First-principles data

Ba2 O7 V2 [P-1, triclinic] | r²SCAN | highest phonon frequency: 954 cm-1 | highest longitudinal phonon frequency at gamma: 954 cm-1 | mean phonon frequency: 357 cm-1 | Debye temperature of the mean phonon frequency: 685 K | widest phonon gap: 158 cm-1 | zero point energy: 66.4 meV/atom
ordered Mg0.75Hg0.25S [Pmn21, orthorhombic] | r²SCAN | highest phonon frequency: 413 cm-1 | highest longitudinal phonon frequency at gamma: 413 cm-1 | mean phonon frequency: 222 cm-1 | Debye temperature of the mean phonon frequency: 427 K | widest phonon gap: 18 cm-1 | zero point energy: 41.4 meV/atom
Mn2 O6 Sb1 V1 [P21/c, monoclinic] | r2SCAN+U | highest phonon frequency: 734 cm-1 | highest longitudinal phonon frequency at gamma: 722 cm-1 | mean phonon frequency: 349 cm-1 | Debye temperature of the mean phonon frequency: 670 K | widest phonon gap: 0 cm-1 | zero point energy: 64.9 meV/atom
N4 Ta1 Ti4 [I4/m, tetragonal] | r²SCAN | highest phonon frequency: 628 cm-1 | mean phonon frequency: 378 cm-1 | Debye temperature of the mean phonon frequency: 726 K | widest phonon gap: 149 cm-1 | zero point energy: 70.4 meV/atom | isochoric specific heat at 298 K: 0.391 J/(g K)
Se2 Sm1 Tl1 [R-3m, rhombohedral] | r2SCAN+rVV10 | highest phonon frequency: 197 cm-1 | highest longitudinal phonon frequency at gamma: 197 cm-1 | mean phonon frequency: 100 cm-1 | Debye temperature of the mean phonon frequency: 192 K | widest phonon gap: 0 cm-1 | zero point energy: 18.6 meV/atom
Sr2Si2O5(OH)2·H2O [Fdd2, orthorhombic] | r²SCAN | highest phonon frequency: 3215 cm-1 | highest longitudinal phonon frequency at gamma: 3215 cm-1 | mean phonon frequency: 730 cm-1 | Debye temperature of the mean phonon frequency: 1400 K | widest phonon gap: 905 cm-1 | zero point energy: 135.7 meV/atom
As1 La3 O3 [C2/m, monoclinic] | r²SCAN | highest phonon frequency: 549 cm-1 | highest longitudinal phonon frequency at gamma: 547 cm-1 | mean phonon frequency: 214 cm-1 | Debye temperature of the mean phonon frequency: 410 K | widest phonon gap: 0 cm-1 | zero point energy: 39.7 meV/atom
rhombohedral BiFeO3 [R3c, rhombohedral] | r2SCAN+U | highest phonon frequency: 654 cm-1 | mean phonon frequency: 297 cm-1 | Debye temperature of the mean phonon frequency: 569 K | widest phonon gap: 33 cm-1 | zero point energy: 55.2 meV/atom | isochoric specific heat at 298 K: 0.328 J/(g K)
ordered Sr0.8Ca0.2Te [I4/mmm, tetragonal] | r2SCAN+rVV10 | highest phonon frequency: 195 cm-1 | highest longitudinal phonon frequency at gamma: 195 cm-1 | mean phonon frequency: 102 cm-1 | Debye temperature of the mean phonon frequency: 197 K | widest phonon gap: 0 cm-1 | zero point energy: 19.1 meV/atom
Ni1 O6 Si2 Sr1 [C2/c, monoclinic] | r2SCAN+U | highest phonon frequency: 1132 cm-1 | highest longitudinal phonon frequency at gamma: 1104 cm-1 | mean phonon frequency: 457 cm-1 | Debye temperature of the mean phonon frequency: 876 K | widest phonon gap: 155 cm-1 | zero point energy: 84.9 meV/atom
Ca1 F4 Fe1 [C2/c, monoclinic] | r2SCAN+U | highest phonon frequency: 523 cm-1 | highest longitudinal phonon frequency at gamma: 523 cm-1 | mean phonon frequency: 254 cm-1 | Debye temperature of the mean phonon frequency: 487 K | widest phonon gap: 0 cm-1 | zero point energy: 47.2 meV/atom
F4 Fe1 Zn1 [Cmmm, orthorhombic] | r2SCAN+U | highest phonon frequency: 532 cm-1 | highest longitudinal phonon frequency at gamma: 529 cm-1 | mean phonon frequency: 257 cm-1 | Debye temperature of the mean phonon frequency: 492 K | widest phonon gap: 0 cm-1 | zero point energy: 47.7 meV/atom
Rb5CuO2Te [P4/mmm] | r2SCAN+rVV10 | highest phonon frequency: 673 cm-1 | highest longitudinal phonon frequency at gamma: 667 cm-1 | mean phonon frequency: 141 cm-1 | Debye temperature of the mean phonon frequency: 270 K | widest phonon gap: 314 cm-1 | zero point energy: 26.2 meV/atom
ordered Cd0.5Zn0.5Se [P3m1, trigonal] | r2SCAN+rVV10 | highest phonon frequency: 240 cm-1 | highest longitudinal phonon frequency at gamma: 240 cm-1 | mean phonon frequency: 137 cm-1 | Debye temperature of the mean phonon frequency: 264 K | widest phonon gap: 9 cm-1 | zero point energy: 25.6 meV/atom
Ge2 Ni2 Tb1 [I4/mmm, tetragonal] | r²SCAN | highest phonon frequency: 263 cm-1 | mean phonon frequency: 162 cm-1 | Debye temperature of the mean phonon frequency: 311 K | widest phonon gap: 0 cm-1 | zero point energy: 30.2 meV/atom | isochoric specific heat at 298 K: 0.279 J/(g K)
BiTaO4 [P-1] | r²SCAN | highest phonon frequency: 915 cm-1 | mean phonon frequency: 321 cm-1 | Debye temperature of the mean phonon frequency: 616 K | widest phonon gap: 0 cm-1 | zero point energy: 59.7 meV/atom | isochoric specific heat at 298 K: 0.262 J/(g K)
As1 Ir1 Te1 [P213, cubic] | r²SCAN | highest phonon frequency: 261 cm-1 | highest longitudinal phonon frequency at gamma: 256 cm-1 | mean phonon frequency: 177 cm-1 | Debye temperature of the mean phonon frequency: 340 K | widest phonon gap: 18 cm-1 | zero point energy: 32.9 meV/atom
LaAs2 [P21/c] | r2SCAN+rVV10 | highest phonon frequency: 238 cm-1 | highest longitudinal phonon frequency at gamma: 233 cm-1 | mean phonon frequency: 138 cm-1 | Debye temperature of the mean phonon frequency: 264 K | widest phonon gap: 27 cm-1 | zero point energy: 25.6 meV/atom
La7 Ni3 [P63mc, hexagonal] | r²SCAN | highest phonon frequency: 135 cm-1 | mean phonon frequency: 79 cm-1 | Debye temperature of the mean phonon frequency: 152 K | widest phonon gap: 0 cm-1 | zero point energy: 14.8 meV/atom | isochoric specific heat at 298 K: 0.214 J/(g K)
CaAl2O4 [P21/c] | r²SCAN | highest phonon frequency: 934 cm-1 | highest longitudinal phonon frequency at gamma: 934 cm-1 | mean phonon frequency: 440 cm-1 | Debye temperature of the mean phonon frequency: 844 K | widest phonon gap: 35 cm-1 | zero point energy: 81.9 meV/atom
zircon-type NdVO4 | r²SCAN | highest phonon frequency: 956 cm-1 | highest longitudinal phonon frequency at gamma: 955 cm-1 | mean phonon frequency: 379 cm-1 | Debye temperature of the mean phonon frequency: 727 K | widest phonon gap: 265 cm-1 | zero point energy: 70.4 meV/atom
As1 Cl1 Hg3 S4 [P63mc, hexagonal] | r2SCAN+rVV10 | highest phonon frequency: 384 cm-1 | mean phonon frequency: 163 cm-1 | Debye temperature of the mean phonon frequency: 313 K | widest phonon gap: 41 cm-1 | zero point energy: 30.3 meV/atom | isochoric specific heat at 298 K: 0.249 J/(g K)
BaPdPtO6 [P312] | r²SCAN (remark: may be too low, without LO-TO splitting) | highest phonon frequency: 657 cm-1
x-Ca2SiO4 [P21/c] | r²SCAN | highest phonon frequency: 1021 cm-1 | highest longitudinal phonon frequency at gamma: 1021 cm-1 | mean phonon frequency: 410 cm-1 | Debye temperature of the mean phonon frequency: 787 K | widest phonon gap: 246 cm-1 | zero point energy: 76.3 meV/atom